TiGeN2O (space group Cc), +0.75% shear strain between [001] and [100] by GLLB-SC → harmonic mean of the directional hole effective masses 2.522 m_e
TiSiO$_{4}$ (space group Cmmm) by r2SCAN → harmonic mean of the directional hole effective masses 1.736 m_e
KLaZr$_{2}$O$_{6}$ (space group Amm2) by PBEsol → harmonic mean of the directional hole effective masses 1.392 m_e
Al5P3As2 (space group R3m) by PBE → harmonic mean of the directional hole effective masses 0.301 m_e
h-BN (space group P63/mmc), +3% uniaxial strain along [0001] by rev-vdW-DF2 (remark: doubtful) → harmonic mean of the directional hole effective masses 1.035 m_e
NaLiNb$_{2}$O$_{6}$ (space group R3), -1.2% biaxial strain parallel to (0001) by GLLB-SC → harmonic mean of the directional hole effective masses 3.147 m_e
K$_{2}$TlScBr$_{6}$ (space group Fm$\bar{3}$m), at 2 GPa by PBE → harmonic mean of the directional hole effective masses 0.494 m_e
HfWO$_{5}$ (space group Pmn2$_{1}$), ε_[100] = -1%, uniaxial by RPBE (remark: doubtful) → harmonic mean of the directional hole effective masses 1.582 m_e
Al$_{2}$Se$_{3}$ (space group R3), +1.5% biaxial strain parallel to (0001) by r2SCAN → harmonic mean of the directional hole effective masses 1.393 m_e, ΔE vs. the undeformed cell 3.427 meV/atom, mean in-plane stress σ$_{∥}$ (positive = tensile) 1.438 GPa
ZnGa6SiN8 (space group P-42m), +2.4% shear strain between [110] and [001] by AM05 (remark: doubtful) → harmonic mean of the directional hole effective masses 0.503 m_e
B$_{2}$NP (space group P3m1) by GFN1-xTB (tight binding) → harmonic mean of the directional hole effective masses 0.366 m_e, arithmetic mean of the Voigt and Reuss shear moduli 174.3 GPa, E$_{VRH}$ 412.7 GPa, elastic stiffness c11 435.2 GPa, elastic stiffness c12 85.15 GPa
In$_{2}$GaAlO$_{6}$ (space group P$\bar{6}$m2) by PBE (remark: doubtful) → harmonic mean of the directional hole effective masses 1.950 m_e
RbCuH$_{2}$O$_{2}$ (space group C2) by PBE+U+D3(BJ) (remark: doubtful) → harmonic mean of the directional hole effective masses 3.140 m_e
SbAsF$_{6}$ (space group Pm), under +5.4% shear between [100] and [010] by PBE+D3(BJ) → harmonic mean of the directional hole effective masses 2.088 m_e, ΔE vs. the undeformed cell 1.021 meV/atom, shear stress 0.449 GPa
HfTiSi2O8 (space group Pmmm), -4.5% biaxial strain in the (010) plane, other dimensions held by PBEsol → harmonic mean of the directional hole effective masses 1.954 m_e, ΔE vs. the undeformed cell 96.98 meV/atom, mean in-plane stress σ$_{∥}$ (positive = tensile) -38.97 GPa
GaAlBN3 (space group P3m1), at 10 GPa by PBE → harmonic mean of the directional hole effective masses 0.596 m_e
In2AlN3 (space group Cmc21), -1.6% biaxial strain in the (100) plane by revPBE+D3(BJ) → harmonic mean of the directional hole effective masses 0.411 m_e, ΔE vs. the undeformed cell 5.538 meV/atom, mean in-plane stress σ$_{∥}$ (positive = tensile) -3.993 GPa
3C-SiC (space group F$\bar{4}$3m), ε_[001] = -1%, uniaxial by vdW-DF-cx → harmonic mean of the directional hole effective masses 0.502 m_e, ΔE vs. the undeformed cell 1.053 meV/atom, longitudinal stress in uniaxial tension (+) or compression (−) -3.160 GPa [expt.: unstrained SiC (3C, F-43m): hole mass = 0.45 m_e]
GaAl$_{3}$P$_{3}$As (space group Cm), +2% biaxial strain parallel to (001) by GLLB-SC → harmonic mean of the directional hole effective masses 0.307 m_e
TiSiC$_{2}$ (space group P6$_{3}$mc), ε_[1$\bar{1}$00] = -1.5%, uniaxial by PBE → harmonic mean of the directional hole effective masses 0.530 m_e, ΔE vs. the undeformed cell 2.277 meV/atom, longitudinal stress in uniaxial tension (+) or compression (−) -4.064 GPa
β-Si$_{3}$N$_{4}$, ε_[1$\bar{1}$00] = +1.2%, uniaxial by GFN1-xTB (tight binding) → harmonic mean of the directional hole effective masses 1.721 m_e, ΔE vs. the undeformed cell 1.191 meV/atom, longitudinal stress in uniaxial tension (+) or compression (−) 2.823 GPa
Zr$_{3}$Sn$_{3}$N$_{8}$ (space group R$\bar{3}$m) by PBEsol (remark: doubtful) → harmonic mean of the directional hole effective masses 0.966 m_e
InGa$_{4}$N$_{5}$ (space group I$\bar{4}$m2) by revPBE+D3(BJ) → harmonic mean of the directional hole effective masses 0.288 m_e
La$_{2}$ZnTiO$_{6}$ (space group R$\bar{3}$), -3% biaxial strain parallel to (0001) by PBEsol → harmonic mean of the directional hole effective masses 0.817 m_e, ΔE vs. the undeformed cell 24.27 meV/atom, mean in-plane stress σ$_{∥}$ (positive = tensile) -10.64 GPa